Relaxed structures from a DFT study of these cases:
- a Si dangling bond (backed by two C and one N) with added F near the interface of nitrided SiO2 on 4H-SiC(11-20)
- a Si dangling bond (backed by two C and one N) near the interface of nitrided SiO2 on 4H-SiC(11-20)

They can include metastable forms and reference structures, such as a clean host or a free molecule. Learned potentials proposed many of the starting structures, and made any amorphous part.

A periodic cell (C68FH4N12O60Si107, charge +1), relaxed in r2SCAN:
252
Lattice="10.6618 0 0 0 10.0772 0 0.2082 1.0451 27.3764" pbc="T T T"
Si 2.631 0.175 0.586
C 2.721 2.136 0.555
Si 0.947 2.887 0.624
Si 8.013 0.405 0.71
Si 9.948 5.392 0.671
Si 6.193 7.822 0.701
C 6.299 9.695 0.693
Si 6.265 2.86 0.768
Si 4.583 5.292 0.768
Si 0.932 7.847 0.765
N 1.002 9.61 0.847
N 7.849 2.156 0.898
N 0.872 4.649 0.852
N 6.207 4.612 0.893
N 4.62 7.043 0.906
N 10.007 7.141 0.899
C 0.038 2.134 2.126
C 8.93 4.674 2.119
C 7.199 7.178 2.149
C 3.614 9.665 2.123
C 8.958 9.706 2.147
Si 0.07 0.245 2.159
Si 5.37 0.27 2.186
C 5.344 2.153 2.236
Si 3.578 2.75 2.189
Si 8.908 2.784 2.158
C 3.578 4.647 2.215
Si 1.816 5.279 2.196
Si 7.16 5.291 2.188
C 1.869 7.16 2.221
Si 3.64 7.76 2.201
Si 8.974 7.805 2.171
Si 2.714 0.225 3.699
Si 8.065 0.253 3.713
C 2.689 2.124 3.721
C 8.06 2.157 3.735
Si 0.915 2.758 3.71
Si 6.266 2.773 3.748
C 0.93 4.651 3.748
Si 9.819 5.29 3.716
C 9.827 7.189 3.749
Si 0.953 7.801 3.749
Si 6.292 7.805 3.722
C 0.934 9.693 3.736
C 6.281 9.698 3.72
C 6.279 4.666 3.755
Si 4.488 5.28 3.753
C 4.511 7.181 3.765
Si 0.057 0.245 5.27
Si 5.384 0.244 5.256
C 0.047 2.141 5.273
C 5.372 2.141 5.279
Si 3.593 2.757 5.262
Si 8.935 2.773 5.261
C 3.598 4.647 5.289
C 8.935 4.662 5.271
Si 1.821 5.281 5.28
Si 7.158 5.29 5.279
C 1.833 7.177 5.294
C 7.169 7.182 5.272
Si 3.614 7.803 5.284
Si 8.943 7.803 5.274
C 3.607 9.691 5.26
C 8.942 9.69 5.262
Si 8.027 0.272 6.76
C 2.717 2.141 6.821
C 8.02 2.132 6.774
Si 0.941 2.767 6.807
Si 6.258 2.773 6.803
C 0.935 4.659 6.831
C 6.27 4.662 6.825
Si 4.49 5.284 6.819
Si 9.817 5.269 6.821
C 4.498 7.177 6.83
C 9.818 7.186 6.847
Si 0.945 7.799 6.824
Si 6.274 7.799 6.802
C 0.946 9.687 6.824
C 6.27 9.686 6.802
Si 2.725 10.322 6.807
C 5.392 2.143 8.35
Si 8.905 2.662 8.312
C 8.902 4.514 8.321
Si 8.89 7.973 8.273
C 8.918 9.806 8.315
Si 0.072 10.347 8.348
Si 5.395 10.324 8.338
C 10.721 2.134 8.351
Si 3.62 2.769 8.354
C 3.607 4.657 8.363
Si 1.825 5.265 8.371
Si 7.168 5.268 8.359
C 1.823 7.184 8.382
C 7.191 7.182 8.354
Si 3.619 7.801 8.363
C 3.62 9.69 8.354
F 10.045 6.287 9.536
C 2.776 2.129 9.915
C 8.039 2.136 9.918
Si 0.997 2.657 9.907
Si 6.263 2.768 9.892
C 0.99 4.509 9.911
C 6.273 4.659 9.9
Si 9.822 4.707 9.899
Si 4.497 5.287 9.898
C 4.515 7.182 9.906
C 9.842 7.746 9.887
Si 6.29 7.803 9.886
Si 1.054 7.971 9.901
C 6.28 9.69 9.881
C 1 9.804 9.927
Si 2.785 10.345 9.91
Si 8.041 10.341 9.899
C 5.397 2.152 11.433
C 3.623 4.667 11.44
Si 1.829 5.252 11.43
Si 7.148 5.28 11.438
C 1.836 7.182 11.402
C 7.189 7.182 11.419
Si 5.41 10.325 11.424
C 10.712 2.128 11.457
Si 8.903 2.678 11.509
Si 3.611 2.774 11.468
C 8.914 4.583 11.473
Si 3.64 7.798 11.454
Si 8.925 7.886 11.506
C 3.626 9.694 11.464
C 8.937 9.751 11.461
Si 10.736 10.331 11.5
C 2.674 2.149 13.042
Si 0.9 2.725 13.027
Si 6.249 2.776 12.999
C 0.937 4.631 12.983
C 6.272 4.666 13.02
Si 4.484 5.294 13.005
Si 9.853 5.278 12.968
C 4.554 7.174 13.019
C 9.886 7.17 12.953
Si 1 7.791 12.978
Si 6.318 7.797 12.991
C 6.298 9.691 12.962
Si 2.716 10.34 13.014
C 8.013 2.122 13.084
C 0.958 9.678 13.084
Si 8.063 10.311 13.051
N 2.018 7.107 14.235
N 10.581 2.006 14.333
N 5.224 2.143 14.266
N 3.495 4.628 14.314
N 7.327 7.139 14.284
Si 1.89 5.375 14.422
N 9.02 9.576 14.356
Si 5.351 10.457 14.389
Si 3.644 2.876 14.486
Si 7.243 5.378 14.48
Si 3.592 7.825 14.491
Si 8.937 7.817 14.458
C 3.653 9.69 14.492
Si 9.003 2.772 14.57
C 9.005 4.674 14.55
Si 10.611 10.329 14.584
H 3.143 10.044 15.398
O 6.366 10.114 15.583
O 0.925 5.154 15.733
H 8.428 2.281 15.839
O 6.459 4.919 15.811
O 9.66 7.112 15.75
Si 9.987 5.5 15.933
O 4.187 7.31 15.905
O 3.138 2.521 16.003
O 0.455 9.887 16.086
O 4.154 4.675 17.126
Si 5.737 5.041 17.24
Si 6.402 10.012 17.172
Si 3.331 3.318 17.429
O 9.533 5.049 17.412
Si 4.639 7.589 17.435
O 5.136 9.115 17.611
O 7.781 9.331 17.59
Si 0.539 9.968 17.729
O 6.409 1.412 17.768
O 5.844 6.56 17.763
O 0.389 1.444 18.112
O 1.893 3.577 18.085
O 6.407 3.991 18.256
O 1.966 9.436 18.27
O 4.219 2.497 18.515
O 3.42 7.328 18.457
O 10.084 9.136 18.571
Si 5.828 2.556 18.724
Si 0.937 2.655 19.016
Si 9.865 5.015 19
Si 8.53 9.272 19.018
O 0.427 6.038 19.314
Si 2.749 8.501 19.347
O 10.311 3.527 19.444
O 7.886 8.012 19.792
O 8.607 5.483 19.911
O 8.268 10.582 19.944
O 3.958 9.294 20.061
O 6.306 2.315 20.229
O 1.808 2.14 20.269
O 1.782 7.903 20.498
Si 0.657 6.781 20.742
Si 8.426 6.858 20.776
Si 7.21 1.192 20.971
O 9.896 7.396 21.23
Si 4.565 9.769 21.478
O 6.151 10.132 21.461
Si 2.351 1.821 21.744
O 3.749 1.034 21.826
O 1.036 5.702 21.894
O 7.457 6.623 22.036
O 8.059 1.953 22.124
O 1.18 0.955 22.466
O 4.297 8.58 22.54
O 2.643 3.158 22.616
O 9.683 4.109 22.636
O 7.002 4.212 22.937
Si 8.328 3.273 23.035
Si 0.181 5.147 23.158
Si 6.835 5.788 23.293
O 5.3 6.299 23.559
Si 4.939 7.876 23.841
O 10.178 6.359 23.968
O 6.392 8.528 24.053
Si 1.024 10.833 24.063
Si 2.314 3.383 24.184
O 1.202 4.536 24.243
O 10.135 10.712 24.431
O 1.908 9.576 24.523
O 8.59 2.788 24.567
O 7.687 5.978 24.669
O 1.652 2.049 24.814
O 8.888 8.256 25.046
O 7.56 10.523 25.016
O 3.601 3.743 25.078
Si 9.095 6.656 25.107
O 4.013 8.217 25.14
Si 8.898 1.331 25.184
Si 7.433 8.933 25.19
Si 2.853 9.167 25.765
Si 4.042 3.997 26.604
O 9.535 6.124 26.576
O 6.907 8.397 26.619
O 3.393 10.489 26.612
O 9.176 1.318 26.774
O 5.594 3.479 26.821
H 0.406 3.622 26.77
O 4.108 5.625 26.839
O 1.893 8.366 26.799
H 5.969 11.084 27.176

A periodic cell (C68FH4N12O60Si107, net moment 1 μB), relaxed in r2SCAN:
252
Lattice="10.6618 0 0 0 10.0772 0 0.2082 1.0451 27.3764" pbc="T T T"
Si 2.633 0.175 0.586
C 2.723 2.135 0.55
Si 0.946 2.884 0.619
Si 8.014 0.406 0.713
Si 9.95 5.391 0.663
Si 6.194 7.822 0.697
C 6.3 9.696 0.689
Si 6.267 2.859 0.769
N 0.876 4.648 0.826
Si 4.587 5.291 0.762
Si 0.932 7.847 0.755
N 1.004 9.61 0.836
N 7.852 2.156 0.894
N 6.211 4.611 0.882
N 4.621 7.043 0.892
N 10.006 7.143 0.874
C 0.04 2.132 2.118
C 8.935 4.675 2.105
C 7.202 7.178 2.136
C 3.616 9.664 2.117
C 8.96 9.707 2.142
Si 0.074 0.244 2.156
Si 5.373 0.27 2.187
C 5.346 2.153 2.233
Si 3.581 2.75 2.191
Si 8.911 2.786 2.16
C 3.582 4.647 2.204
Si 1.816 5.277 2.179
Si 7.166 5.29 2.181
C 1.871 7.158 2.202
Si 3.641 7.758 2.193
Si 8.978 7.805 2.158
Si 2.719 0.222 3.701
Si 8.066 0.263 3.715
C 2.694 2.123 3.718
C 8.062 2.161 3.734
Si 0.915 2.757 3.708
C 0.933 4.65 3.717
C 6.288 4.668 3.743
Si 4.497 5.28 3.745
Si 9.816 5.289 3.714
C 9.827 7.191 3.722
Si 0.956 7.795 3.74
Si 6.294 7.805 3.716
C 0.939 9.688 3.727
C 6.284 9.698 3.716
Si 6.27 2.776 3.751
C 4.514 7.18 3.751
Si 8.937 7.829 5.244
Si 0.058 0.243 5.268
Si 5.397 0.243 5.264
C 0.048 2.127 5.258
C 5.385 2.138 5.28
Si 3.6 2.756 5.268
Si 8.936 2.77 5.279
C 3.617 4.645 5.271
C 8.941 4.654 5.261
Si 1.831 5.263 5.252
Si 7.165 5.291 5.278
C 1.843 7.168 5.272
C 7.168 7.185 5.257
Si 3.621 7.798 5.281
C 3.616 9.688 5.257
C 8.938 9.708 5.254
C 0.996 4.586 6.747
C 2.732 2.128 6.818
C 8.047 2.131 6.815
Si 0.945 2.743 6.799
Si 6.27 2.769 6.817
C 6.266 4.657 6.812
Si 4.484 5.283 6.822
Si 9.832 5.288 6.834
C 4.513 7.179 6.82
C 9.799 7.224 6.755
Si 0.958 7.811 6.814
Si 6.288 7.802 6.806
C 0.952 9.698 6.819
C 6.28 9.69 6.808
Si 2.734 10.319 6.813
Si 8.058 10.323 6.807
C 7.164 7.172 8.35
C 5.394 2.148 8.357
C 10.718 2.138 8.362
Si 8.913 2.743 8.371
Si 3.606 2.768 8.368
C 8.853 4.586 8.361
C 3.617 4.652 8.365
Si 1.8 5.285 8.362
Si 7.135 5.272 8.363
F 10.717 5.908 8.358
C 1.913 7.22 8.357
Si 3.652 7.827 8.368
Si 8.944 7.812 8.36
C 3.632 9.709 8.361
C 8.942 9.7 8.36
Si 0.064 10.324 8.374
Si 5.404 10.334 8.352
C 2.729 2.13 9.919
C 8.043 2.129 9.928
Si 0.94 2.74 9.928
Si 6.267 2.771 9.903
C 6.266 4.658 9.917
Si 4.488 5.287 9.907
Si 9.829 5.28 9.887
C 4.521 7.184 9.918
Si 0.966 7.808 9.908
Si 6.296 7.803 9.899
C 0.954 9.696 9.934
C 6.284 9.691 9.888
Si 2.737 10.319 9.916
Si 8.06 10.321 9.917
C 0.992 4.585 9.978
C 9.805 7.22 9.959
C 5.388 2.151 11.435
C 1.854 7.171 11.436
C 7.175 7.188 11.439
Si 5.405 10.327 11.425
C 10.705 2.123 11.462
Si 3.597 2.77 11.467
Si 8.921 2.754 11.477
C 8.928 4.643 11.464
C 3.634 4.661 11.459
Si 1.841 5.255 11.467
Si 7.156 5.291 11.453
Si 3.635 7.8 11.464
Si 8.955 7.826 11.474
C 3.616 9.697 11.467
C 8.937 9.709 11.469
Si 10.719 10.312 11.495
Si 0.891 2.727 13.029
Si 6.254 2.779 12.996
C 0.933 4.63 13.014
C 6.271 4.667 13.034
Si 4.488 5.295 13.018
Si 9.843 5.288 12.975
C 4.554 7.177 13.034
C 9.89 7.177 12.991
Si 0.999 7.79 12.994
Si 6.318 7.803 12.996
C 6.295 9.698 12.966
Si 2.708 10.341 13.017
Si 8.07 10.312 13.035
C 2.669 2.149 13.05
C 8.021 2.135 13.062
C 0.954 9.679 13.093
N 10.577 2.008 14.344
N 5.225 2.148 14.27
N 3.495 4.631 14.332
N 2.016 7.112 14.264
N 7.324 7.144 14.297
Si 1.882 5.376 14.441
N 9.011 9.586 14.369
Si 5.348 10.462 14.384
Si 3.644 2.879 14.482
Si 7.245 5.383 14.483
Si 3.591 7.827 14.498
Si 8.937 7.822 14.468
C 3.651 9.693 14.496
Si 8.994 2.773 14.558
C 9.001 4.675 14.568
Si 10.602 10.334 14.579
H 3.141 10.05 15.401
O 6.351 10.119 15.593
H 8.415 2.274 15.825
O 6.459 4.931 15.823
O 0.921 5.168 15.763
O 9.636 7.115 15.783
Si 9.978 5.504 15.94
O 4.191 7.325 15.922
O 3.144 2.522 16.009
O 0.448 9.894 16.092
O 4.155 4.684 17.145
Si 5.738 5.05 17.245
Si 6.403 10.018 17.174
Si 3.336 3.32 17.426
O 9.53 5.043 17.426
Si 4.645 7.598 17.446
O 5.148 9.121 17.642
O 7.786 9.337 17.591
Si 0.534 9.973 17.724
O 6.421 1.414 17.785
O 5.844 6.565 17.785
O 0.383 1.446 18.129
O 1.9 3.577 18.092
O 6.407 3.999 18.267
O 1.962 9.443 18.271
O 4.223 2.498 18.517
O 3.429 7.34 18.478
O 10.088 9.14 18.582
Si 5.831 2.563 18.726
Si 0.945 2.657 19.02
Si 9.873 5.017 19.004
Si 8.532 9.276 19.016
O 0.43 6.048 19.317
Si 2.746 8.516 19.348
O 10.328 3.535 19.466
O 7.889 8.014 19.793
O 8.618 5.482 19.926
O 8.268 10.581 19.95
O 3.941 9.328 20.067
O 6.305 2.322 20.235
O 1.824 2.138 20.27
O 1.783 7.918 20.505
Si 0.659 6.793 20.742
Si 8.431 6.862 20.776
Si 7.21 1.198 20.97
O 9.898 7.405 21.236
Si 4.563 9.78 21.483
O 6.149 10.141 21.466
Si 2.353 1.828 21.748
O 3.751 1.04 21.861
O 1.04 5.712 21.895
O 7.459 6.63 22.035
O 8.063 1.956 22.123
O 1.175 0.967 22.464
O 4.3 8.576 22.531
O 2.638 3.169 22.616
O 9.691 4.11 22.637
O 7.008 4.216 22.931
Si 8.333 3.276 23.032
Si 0.185 5.154 23.157
Si 6.837 5.792 23.289
O 5.3 6.299 23.553
Si 4.94 7.877 23.835
O 10.174 6.365 23.96
O 6.393 8.53 24.044
Si 1.023 10.84 24.061
Si 2.314 3.392 24.186
O 1.207 4.55 24.244
O 10.135 10.714 24.428
O 1.917 9.588 24.511
O 8.592 2.791 24.564
O 7.686 5.982 24.665
O 1.645 2.059 24.811
O 8.886 8.26 25.035
O 7.56 10.527 25
O 3.605 3.741 25.076
Si 9.094 6.66 25.103
O 4.013 8.221 25.13
Si 8.897 1.333 25.182
Si 7.431 8.937 25.183
Si 2.855 9.174 25.759
Si 4.045 3.995 26.606
O 9.534 6.122 26.565
O 6.905 8.403 26.609
O 3.396 10.494 26.603
O 9.171 1.316 26.769
O 5.597 3.477 26.817
H 0.411 3.612 26.764
O 4.113 5.624 26.829
O 1.889 8.371 26.781
H 5.969 11.088 27.175

A periodic cell (C68FH4N12O60Si107, net moment 1 μB), relaxed in r2SCAN:
252
Lattice="10.6618 0 0 0 10.0772 0 0.2082 1.0451 27.3764" pbc="T T T"
C 2.724 2.135 0.549
Si 2.635 0.174 0.587
Si 0.949 2.886 0.619
Si 8.014 0.404 0.719
Si 9.951 5.389 0.674
Si 6.198 7.82 0.705
C 6.302 9.693 0.694
Si 6.268 2.857 0.773
N 0.877 4.649 0.838
Si 4.589 5.29 0.769
Si 0.935 7.845 0.763
N 1.005 9.608 0.836
N 7.852 2.154 0.898
N 6.213 4.61 0.889
N 4.625 7.042 0.9
N 10.01 7.14 0.892
C 0.041 2.132 2.113
C 8.934 4.671 2.115
C 7.205 7.175 2.147
C 3.617 9.663 2.119
C 8.961 9.705 2.149
Si 0.075 0.243 2.154
Si 5.374 0.268 2.191
C 5.346 2.151 2.235
Si 3.581 2.749 2.191
Si 8.911 2.781 2.164
C 3.583 4.646 2.21
Si 1.82 5.276 2.19
Si 7.165 5.288 2.191
C 1.876 7.157 2.212
Si 3.647 7.757 2.201
Si 8.979 7.803 2.173
Si 2.719 0.224 3.7
Si 8.064 0.253 3.724
C 2.693 2.124 3.716
C 8.059 2.156 3.738
Si 0.916 2.762 3.703
C 0.938 4.654 3.731
Si 9.823 5.285 3.719
C 9.831 7.187 3.742
Si 0.958 7.794 3.742
Si 6.299 7.802 3.727
C 0.938 9.686 3.723
C 6.283 9.694 3.72
Si 6.27 2.772 3.754
C 6.283 4.666 3.751
Si 4.493 5.278 3.755
C 4.517 7.178 3.76
Si 10.7 0.271 5.236
C 10.692 2.129 5.229
Si 5.396 0.244 5.266
C 5.385 2.14 5.282
Si 3.604 2.756 5.263
Si 8.934 2.771 5.275
C 3.605 4.65 5.286
C 8.935 4.66 5.265
Si 1.818 5.263 5.286
Si 7.164 5.285 5.284
C 1.839 7.178 5.297
C 7.177 7.18 5.272
Si 3.623 7.799 5.284
Si 8.95 7.802 5.278
C 3.617 9.683 5.254
C 8.938 9.689 5.267
C 0.908 4.545 6.744
Si 0.918 7.946 6.738
Si 2.734 0.261 6.791
C 2.732 2.123 6.793
C 8.052 2.144 6.823
Si 0.93 2.692 6.788
Si 6.274 2.768 6.82
C 6.279 4.657 6.822
Si 4.499 5.277 6.828
Si 9.847 5.272 6.805
C 4.507 7.179 6.829
C 9.861 7.185 6.82
Si 6.292 7.802 6.81
C 6.28 9.69 6.809
C 0.927 9.786 6.785
Si 8.058 10.326 6.813
C 7.18 7.178 8.347
C 1.842 7.696 8.347
Si 5.412 10.342 8.349
C 5.401 2.137 8.356
C 10.693 2.124 8.36
Si 3.603 2.728 8.365
Si 8.936 2.766 8.369
Si 1.82 4.588 8.363
C 3.662 4.62 8.362
C 8.95 4.66 8.359
Si 7.17 5.285 8.361
F 1.432 6.247 8.439
Si 8.958 7.797 8.357
Si 3.697 7.877 8.363
C 3.625 9.742 8.358
C 8.942 9.683 8.36
Si 10.699 10.344 8.371
C 2.727 2.124 9.939
C 8.047 2.142 9.918
Si 0.917 2.677 9.94
Si 6.269 2.77 9.895
C 6.278 4.658 9.902
Si 4.501 5.281 9.894
Si 9.841 5.262 9.916
C 4.512 7.183 9.901
C 9.866 7.182 9.892
Si 6.298 7.803 9.887
C 6.282 9.69 9.884
Si 2.735 10.337 9.932
Si 8.059 10.323 9.906
C 0.898 4.518 9.986
Si 0.923 7.958 9.97
C 0.925 9.792 9.97
C 5.385 2.152 11.43
C 3.618 4.665 11.438
Si 1.821 5.252 11.427
Si 7.15 5.286 11.443
C 1.846 7.181 11.396
C 7.18 7.183 11.418
Si 8.966 7.799 11.432
Si 5.401 10.327 11.419
C 10.68 2.118 11.493
Si 3.596 2.769 11.467
Si 8.914 2.754 11.479
C 8.918 4.648 11.457
Si 3.633 7.799 11.452
C 3.614 9.692 11.466
C 8.932 9.689 11.454
Si 10.693 10.338 11.527
Si 0.886 2.728 13.034
Si 6.25 2.774 12.989
C 0.932 4.631 12.995
C 6.263 4.664 13.023
Si 4.48 5.292 13.002
Si 9.844 5.284 12.967
C 4.555 7.174 13.016
C 9.889 7.172 12.965
Si 0.995 7.788 12.98
Si 6.32 7.8 12.979
C 6.29 9.694 12.96
Si 2.704 10.34 13.016
Si 8.065 10.301 13.023
C 2.664 2.148 13.05
C 8.015 2.128 13.056
C 0.95 9.675 13.097
N 2.018 7.107 14.238
N 5.222 2.145 14.265
N 3.493 4.629 14.321
N 7.323 7.141 14.279
N 10.575 2.007 14.354
Si 1.882 5.372 14.421
Si 8.935 7.82 14.444
N 9.008 9.582 14.359
Si 5.346 10.459 14.38
Si 3.642 2.877 14.478
Si 7.239 5.381 14.471
Si 3.593 7.823 14.482
C 3.651 9.688 14.491
Si 8.988 2.767 14.554
C 8.997 4.671 14.555
Si 10.597 10.33 14.584
H 3.14 10.04 15.398
O 6.352 10.119 15.588
O 0.92 5.166 15.743
H 8.401 2.277 15.82
O 6.457 4.931 15.813
O 9.642 7.114 15.756
Si 9.978 5.503 15.925
O 4.185 7.316 15.908
O 3.143 2.522 16.006
O 0.441 9.888 16.096
O 4.151 4.682 17.137
Si 5.735 5.047 17.236
Si 6.396 10.014 17.17
Si 3.332 3.32 17.423
O 9.532 5.053 17.415
Si 4.636 7.593 17.432
O 5.136 9.117 17.626
O 7.776 9.333 17.594
Si 0.529 9.971 17.728
O 6.41 1.408 17.785
O 5.838 6.563 17.775
O 0.378 1.444 18.129
O 1.895 3.576 18.087
O 6.405 3.996 18.256
O 1.957 9.444 18.277
O 4.217 2.502 18.518
O 3.419 7.335 18.462
O 10.081 9.139 18.583
Si 5.826 2.562 18.723
Si 0.938 2.659 19.017
Si 9.869 5.021 18.994
Si 8.525 9.277 19.018
O 0.429 6.046 19.315
Si 2.746 8.508 19.345
O 10.318 3.538 19.454
O 7.883 8.02 19.801
O 8.613 5.488 19.915
O 8.265 10.586 19.947
O 3.949 9.309 20.064
O 6.303 2.327 20.233
O 1.811 2.146 20.272
O 1.785 7.909 20.505
Si 0.658 6.787 20.741
Si 8.43 6.862 20.776
Si 7.206 1.201 20.969
O 9.898 7.402 21.235
Si 4.562 9.774 21.479
O 6.147 10.142 21.463
Si 2.35 1.827 21.746
O 3.746 1.036 21.842
O 1.038 5.707 21.894
O 7.462 6.625 22.038
O 8.058 1.957 22.124
O 1.176 0.964 22.468
O 4.302 8.579 22.535
O 2.644 3.164 22.617
O 9.687 4.11 22.639
O 7.006 4.215 22.938
Si 8.331 3.275 23.036
Si 0.183 5.151 23.158
Si 6.839 5.791 23.294
O 5.302 6.3 23.556
Si 4.942 7.878 23.839
O 10.177 6.361 23.966
O 6.394 8.53 24.051
Si 1.026 10.838 24.065
Si 2.318 3.389 24.187
O 1.207 4.543 24.242
O 10.138 10.716 24.433
O 1.914 9.582 24.517
O 8.592 2.789 24.567
O 7.689 5.981 24.669
O 1.653 2.055 24.813
O 8.889 8.259 25.039
O 7.562 10.525 25.007
O 3.608 3.745 25.076
Si 9.097 6.659 25.109
O 4.012 8.218 25.134
Si 8.899 1.332 25.188
Si 7.434 8.935 25.191
Si 2.855 9.17 25.764
Si 4.047 3.996 26.608
O 9.537 6.125 26.573
O 6.911 8.401 26.617
O 3.398 10.491 26.605
O 9.173 1.315 26.775
O 5.599 3.477 26.819
H 0.417 3.623 26.758
O 4.115 5.624 26.835
O 1.891 8.367 26.789
H 5.971 11.084 27.18
